DFT results

Calculations on Ag interstitial in amorphous SiBCN with an H content of 8% (charge: +1, configurational average over supercells) with DD-PBE0 on r2SCAN geometries (remark: not checked against measurements; the glass is a bond-switching model; the guest binds to a flaw of the glass in some cells; the glass settles at the lowest site, which raises the barrier) yield an energy barrier to migrate 10 Å from the most stable site of 1.46 eV.
With r2SCAN+rVV10 on r2SCAN geometries, we obtain for an extra Ni atom in amorphous SrTiO3 (charge 0, mean over cells) (remark: not checked against measurements; a learned potential made the glass) an energy barrier to migrate 10 Å from the most stable site of 1.81 eV.
Calculations on an extra Ni atom in amorphous Ta3N5 (charge 0, mean over cells) with DD-PBE0 on r2SCAN geometries (remark: not checked against measurements; a learned potential made the glass; charge or spin leaves the guest in some cells; an electronic state is unsure) yield an energy barrier to migrate 10 Å from the most stable site of 1.53 eV.
Calculations on Si-rich a-SiN:H (13% H) containing one added Ca atom (charge: 0, configurational average over supercells) with r2SCAN+rVV10 on r2SCAN geometries (remark: not checked against measurements; the glass is a bond-switching model; charge or spin leaves the guest in some cells; a lower path may be missing) yield an energy barrier to migrate 10 Å from the most stable site of 2.41 eV.